DFT results

crystal & space group & theory & result \\
\hline
BaLa$_{4}$Au$_{5}$ intermetallic & P4/mmm & DFT (r2SCAN) & mean atoms-in-molecules (AIM) charge on Ba 1.19 e; mean atoms-in-molecules (AIM) charge on La 1.51 e; mean atoms-in-molecules (AIM) charge on Au -1.45 e \\
yttrium silver selenide Y$_{5}$AgSe$_{8}$ & F-43m & r2SCAN+rVV10 & mean atoms-in-molecules (AIM) charge on Ag 0.39 e; mean atoms-in-molecules (AIM) charge on Y 1.97 e; mean atoms-in-molecules (AIM) charge on Se -1.28 e \\